We ran RPBE//r2SCAN+rVV10 on the reaction SiH3(NiPr2) → SiH3* + NiPr2* (dissociative adsorption) on 0.25 ML O(hcp)/Ru(0001) in the (2×2) phase (1.01 nm² slab cell) (remark: not checked against measurements; other bonds change too) and found that its reaction energy (from the separated reactants to the product) is 1.15 eV.
We ran r2SCAN+rVV10//rev-vdW-DF2 on the bond scission of adsorbed NH2NH that gives NH2N* and H* on molybdenum (110) (remark: not checked against measurements) and found that its reaction energy (each species adsorbed separately) is -0.73 eV.